Computed values

DFT-r2SCAN gives Y3MgAgAu2Ga2(102) surface (space group Amm2, No. 38) (MgAg-terminated, with Y beneath and, on the other side, terminated by 2 Au, with 2 Y beneath) an average surface formation energy of 1.13 J/m2 and an isotropic part of the mean tensile surface stress of 1.1 N/m.
DFT-r2SCAN predicts that Sr8RhSi2O14(20-1) surface (space group C2, No. 5) (O-terminated, with SiO beneath) has an average surface formation energy of 1.05 J/m2 and an isotropic part of the mean tensile surface stress of 0.9 N/m.
r²SCAN+rVV10 gives Nb3WSe2S6(010) surface (space group Imm2, No. 44) (Se-terminated, with S beneath and, on the other side, terminated by 2 S, with NbW beneath) an average surface formation energy of 0.20 J/m2, a cleavage energy of 24.7 meV Å⁻² and an isotropic part of the mean tensile surface stress of 0.0 N/m.
DFT-r2SCAN predicts that SrAu2Ga2(001) surface (space group P4/nmm, No. 129) (Ga-terminated, with 2 Au beneath and, on the other side, Sr-terminated, with Au beneath) has an average surface formation energy of 0.96 J/m2 and an isotropic part of the mean tensile surface stress of -0.1 N/m.
DFT-r2SCAN gives the (0001) facet of YSi2 (yttrium disilicide) (space group P6/mmm, No. 191) (terminated by 2 Si, with Y beneath and, on the other side, Y-terminated, with 2 Si beneath) an average surface formation energy of 1.37 J/m2 and an isotropic part of the mean tensile surface stress of 1.7 N/m.
DFT-r2SCAN predicts that the (100) surface of Ba2SmOsO6 (space group Fm-3m) (ending in SmOsO4 over O and, on the other side, ending in O over 2 Ba) has an average surface formation energy of 1.14 J/m2, an energy of occupied surface states above the valence band maximum of 0.45 eV and an isotropic part of the mean tensile surface stress of 1.4 N/m.
DFT-r2SCAN predicts that Y2CoRu3(01-12) surface (space group R-3m, No. 166) (CoRu-terminated, with Y beneath and, on the other side, Y-terminated, with 2 Ru beneath) has an average surface formation energy of 1.98 J/m2 and an isotropic part of the mean tensile surface stress of 2.7 N/m.
r²SCAN+rVV10 gives Ag2InGaTe2Se2(20-1) surface (space group C2, No. 5) (AgInTe2-terminated, with AgGaSe2 beneath and, on the other side, AgGaSe2-terminated, with AgInTe2 beneath) an average surface formation energy of 0.42 J/m2 and an isotropic part of the mean tensile surface stress of 0.6 N/m.
DFT-r2SCAN gives ErCu4Al8(110) surface (space group I4/mmm, No. 139) (terminated by a half-occupied layer of Al, with 2 Al and 2 Cu beneath and, on the other side, terminated by a half-occupied layer of Al, with ErCu2 beneath) an average surface formation energy of 1.43 J/m2 and an isotropic part of the mean tensile surface stress of 1.9 N/m.
DFT-r2SCAN predicts that Sr2Ti2As2OF2(101) surface (space group I4/mmm, No. 139) (TiO-terminated, with Sr beneath and, on the other side, Sr-terminated, with F beneath) has an average surface formation energy of 1.06 J/m2 and an isotropic part of the mean tensile surface stress of 0.9 N/m.
DFT-r2SCAN predicts that the (0001) surface of Sc2TeS (space group R3m) (ending in half a plane of Te over Sc) has an average surface formation energy of 0.98 J/m2 and an isotropic part of the mean tensile surface stress of 0.5 N/m.
DFT-r2SCAN predicts that the (001) surface of Y6Ir2O (space group P21/c) (ending in O over 2 Y and, on the other side, ending in 2 Y over YIr) has an average surface formation energy of 1.00 J/m2 and an isotropic part of the mean tensile surface stress of 0.1 N/m.
DFT-r2SCAN predicts that Nd5Ga3(001) surface (space group I4/mcm, No. 140) (Ga-terminated, with 2 Nd beneath and, on the other side, terminated by 2 Nd, with NdGa2 beneath) has an average surface formation energy of 0.92 J/m2 and an isotropic part of the mean tensile surface stress of 0.0 N/m.
r²SCAN+rVV10 predicts that In2AsP(100) surface (space group P-4m2, No. 115) (InAs-terminated, with InP beneath and, on the other side, InP-terminated, with InAs beneath) has an average surface formation energy of 0.76 J/m2 and an isotropic part of the mean tensile surface stress of 0.5 N/m.
DFT-r2SCAN predicts that La3Pd2ZnIn3(11-21) surface (space group P-62m, No. 189) (terminated by a half-occupied layer of ZnIn, with 2 Pd beneath and, on the other side, terminated by a half-occupied layer of ZnIn, with La beneath) has an average surface formation energy of 1.00 J/m2 and an isotropic part of the mean tensile surface stress of 0.9 N/m.
DFT-r2SCAN predicts that LaY4In5(100) surface (space group P4/mmm, No. 123) (terminated by 2 In (out of 5 In), with LaY4 beneath and, on the other side, terminated by 3 In (out of 5 In), with LaY4 beneath) has an average surface formation energy of 1.21 J/m2 and an isotropic part of the mean tensile surface stress of 0.6 N/m.
DFT-r2SCAN predicts that Y3NiZn3Ge2(11-20) surface (space group P-62m, No. 189) (terminated by 2 Zn, with NiGe2 beneath and, on the other side, Zn-terminated, with 2 Y beneath) has an average surface formation energy of 1.29 J/m2 and an isotropic part of the mean tensile surface stress of 0.9 N/m.
DFT-r2SCAN predicts that the (001) surface of Ba2MnZn2As2O2 (space group I4/mmm) (ending in half a plane of Ba over As and, on the other side, ending in half a plane of Ba over MnO2) has an average surface formation energy of 0.83 J/m2 and an isotropic part of the mean tensile surface stress of 0.8 N/m.
DFT-r2SCAN gives Zr3AlC(001) surface (space group Cmcm, No. 63) (ZrAl-terminated, with Zr beneath and, on the other side, Zr-terminated, with C beneath) an average surface formation energy of 1.95 J/m2 and an isotropic part of the mean tensile surface stress of 2.5 N/m.
DFT-r2SCAN predicts that ScHfAu2Ga2(10-10) surface (space group P-6m2, No. 187) (terminated by 2 Ga, with ScHf beneath and, on the other side, terminated by 2 Au, with ScHf beneath) has an average surface formation energy of 1.89 J/m2 and an isotropic part of the mean tensile surface stress of 3.1 N/m.
DFT-r2SCAN gives the (01-1) surface of Gd5Y11O24 (space group P1) (ending in O over GdO, O and Y2O and, on the other side, ending in Y3O3 over GdO3) an average surface formation energy of 1.30 J/m2, an energy of occupied surface states above the valence band maximum of 0.33 eV, an unoccupied surface-state position below the conduction band edge of 0.64 eV and an isotropic part of the mean tensile surface stress of 0.3 N/m.
DFT-r2SCAN gives Gd2Ni2In(010) surface (space group Cmmm, No. 65) (In-terminated, with Gd beneath and, on the other side, Gd-terminated, with Ni beneath) an average surface formation energy of 1.19 J/m2 and an isotropic part of the mean tensile surface stress of 0.7 N/m.
DFT-r2SCAN predicts that the (10-11) surface of Sc4RuCu2Ga (space group R-3m) (ending in Sc over Cu, Sc and Ru and, on the other side, ending in Ga over Sc) has an average surface formation energy of 1.72 J/m2 and an isotropic part of the mean tensile surface stress of 1.4 N/m.
r²SCAN+rVV10 predicts that the (33-1) surface of MgZn2Te3 (space group Cc) (ending in MgZn2Te3 over MgZn2Te3) has an average surface formation energy of 0.44 J/m2 and an isotropic part of the mean tensile surface stress of 0.2 N/m.